First-principles data

We ran DFT-HSE06 on K2TiF5 [No. 71] and found that its net spin moment is 0.12 μB per atom.

When ordered ZrTe1.25S0.75 [No. 8] is calculated with rVV10, the D(E) averaged from about 0.4 eV below to about 0.4 eV above EF is 0.268 states/eV per atom and the ΔH_mix relative to ZrTe2 (P63mc) and ZrS2 (P63mc) is 13.41 meV per atom.

When a neutral platinum-on-selenium antisite (Pt_Se) (site 4 of 6) in Hf4PtSe6Te4 [No. 156] (45-atom simulation cell) is calculated with MS-B86bl, the D(E) averaged from about 0.4 eV below to about 0.4 eV above EF is 0.185 states/eV per atom.

When a (101)-oriented Ta5Nb4Ru surface [No. 123] (film 9.5 angstroms in thickness) is calculated with MS0 (remark: doubtful: it includes the strain energy of another functional's geometry), the surface formation energy is 2.76 J m⁻².